Within PET-OMat-S (machine-learned potential), IrCr3N (Pm-3m) is found to have an average volume per atom of 11 A^3/atom. TiCo5As (P4/mmm) was studied in PET-OMat-S (machine-learned potential), where its VRH shear modulus G equals 53.36 GPa, its Hill-averaged Young's modulus equals 144.1 GPa, its elastic stiffness c11 equals 211.4 GPa, its elastic stiffness c12 equals 121.7 GPa, its elastic stiffness c13 equals 150.3 GPa and its elastic stiffness c33 equals 179.0 GPa. Within DFT-r2SCAN, Sn3ZrS7Se (R3m) is found to have an average volume per atom of 24 A^3/atom. MgGeSe3 (Pnma) was studied in DFT (LDA), where its near-Fermi-level density of states (DOS, window half-width ≈ 0.4 eV) equals 0.384 states/eV per atom. Within MEAM (force field), CoFe2Mn3 (Cm) is found to have a softest optical mode frequency at q = 0 (negative if unstable) of 88.68 1/cm. Within DFT-r2SCAN, Ga3AlAsBi3 (Pmm2) is found to have a ρ of 6.590 g/cc, an average nearest-neighbor distance ⟨d_NN⟩ of 2.655 Å, an a of 4.362 Å, a lattice constant b of 4.377 Å, a cell length c of 12.38 Å and a ⟨d_NN⟩ (As site, 4-fold coordination) of 2.553 Å. PdRhAs (P-62m) (+2% strain applied along the [0001] axis) was studied in DFT-r2SCAN, where its a equals 6.407 Å, its cell length c equals 3.797 Å, its ρ equals 10.49 g/cc, its average nearest-neighbor distance ⟨d_NN⟩ equals 2.460 Å, its shortest As nearest-neighbour distance equals 2.392 Å and its maximum distance from As to its first-shell neighbors equals 2.731 Å. Within MACE-MPA-0 (machine-learned potential), CuMo5 (C2/m) is found to have a softest optical mode frequency at q = 0 (negative if unstable) of -78.47 1/cm.